Calculated properties

We ran optB88-vdW//rev-vdW-DF2 on the elementary step *EtCp + *O → *cyclo[C(CHCH$_3$)CHCHCHCH] + *OH over Co(0001) (remark: not checked against measurements) and found that its reaction energy (each species adsorbed separately) is 0.14 eV. When the reaction Hf(NMe2)4 → HfC8H24N4(H)* (in which the surface's O-H bond parts, with what it took from the surface in brackets; Hf(NMe2)4 = tetrakis(dimethylamido)hafnium) at a full inhibitor layer of methoxytrimethylsilane (bound by SiMe3(OMe) + H* → SiC3H9* + CH4O; 2.5 per nm²) on amorphous HfO2 with 6.7 OH per nm² (1.19 nm² cell) is calculated with optB88-vdW//r2SCAN+rVV10 (remark: not checked against measurements; a product has no bond to the surface, and might desorb; one patch of a glass that a learned potential made), the reaction energy (from the separated reactants to the adsorbed products) is -1.09 eV. We ran optB88-vdW//rev-vdW-DF2 on *AlH$_3$I → *AlH$_3$ + *I over Cu(111) (remark: this method puts whole depositions too far uphill; a bond is so stretched that an adsorbate may be little more than its pieces) and found that its reaction energy (each species adsorbed separately) is -0.17 eV. When the reaction Mo(NMe2)4 → Mo(NMe2)3* + NMe2* (with further changes of bonds; Mo(NMe2)4 = tetrakis(dimethylamido)molybdenum) on OH-terminated wz-CoO(0001), 5.7 bridge-bonded OH per nm², a model for cobalt's native oxide (supercell area of 1.40 nm²) is calculated with optB88-vdW//r2SCAN+rVV10 (remark: not checked against measurements; other bonds change too; this method nearly closes the oxide's gap), the reaction energy (from the separated reactants to the adsorbed products) is -2.87 eV. When N$_2$H$_4$* + Cl* → NH$_2$NH* + HCl* on Mo(321) is calculated with RPBE//rev-vdW-DF2 (remark: not checked against measurements), the reaction energy (each species adsorbed separately) is 1.76 eV. When H elimination from cyclo[C(CH)CCHCHCH]* to give cyclo[C(CH)CCCHCH]* + H* on the Si-terminated (011) face of IrSi (b < a < c) is calculated with optB88-vdW//rev-vdW-DF2 (remark: not checked against measurements), the reaction energy (each species adsorbed separately) is 0.17 eV. When the reaction MoO(OH)Br2* → MoO2Br2* + H* on Si-terminated hexagonal MoSi2(10-11) is calculated with rev-vdW-DF2 (remark: this method puts whole depositions too far uphill), the reaction energy (each species adsorbed separately) is -0.70 eV. When the reaction Si-O + NH3 → Si-NH2 + H-O of one molecule with one Si-O bond in organosilicate glass (SiCOH) with CH3/Si = 1/3 (Si$_{30}$C$_{10}$O$_{55}$H$_{30}$ model) (one bond selected for low E$_{TS}$, r = 1.63 Å, CN(attacked Si) = 4 O, CN(leaving O) = 2 Si, θ(Si–O–Si) = 126°) is calculated with PBE0-D3(BJ) on r2SCAN+rVV10 geometries (remark: the same calculation in r2SCAN+rVV10 missed its lab check on reaction energies; the glass is a bond-switching model), the reaction energy (from the free gas and the empty glass, negative if favourable) is 0.23 eV. When the reaction Ir(CH3C(O)CHC(CH2)O)(acac)2* → Ir(acac)2* + CH3C(O)CHC(CH2)O* on Al/Ir-terminated IrAl(110) (acac: acetylacetonate) is calculated with optB88-vdW//rev-vdW-DF2 (remark: this method puts whole depositions too far uphill), the reaction energy (each species adsorbed separately) is -1.16 eV. We ran rev-vdW-DF2 on the dissociation of adsorbed SiH$_3$OH into adsorbed SiH$_2$OH and adsorbed H on the Ru/Si-terminated (110) surface of CsCl-type RuSi (remark: not checked against measurements) and found that its reaction energy (each species adsorbed separately) is 0.02 eV. We ran HSE06-D3(BJ)//r2SCAN+rVV10 on the reaction H* + H* → H2(g) (recombinative desorption) at neighbouring atoms of two dimers in one row (Ge-H and Ge-H) on otherwise clean Si(001)-2×1, with its top two layers of Ge (2.36 nm² cell) (remark: not checked against measurements; the reference surface relaxed to a lower form) and found that its reaction energy (to the separated products) is 0.90 eV, its reaction energy (to the adsorbed products, before desorption) is 0.78 eV and its desorption energy of the gaseous product is 0.11 eV. We ran optB88-vdW//r2SCAN+rVV10 on the reaction ZnEt2 → ZnEt* + Et* (ZnEt2 = diethylzinc) on amorphous Al$_2$O$_3$ film surface with an areal OH density of 7.2/nm² (supercell area of 1.11 nm²) (remark: not checked against measurements; one patch of a glass that a learned potential made; other bonds change too; the product is barely a minimum; the slab has a lower form) and found that its reaction energy (from the separated reactants to the adsorbed products) is 0.21 eV.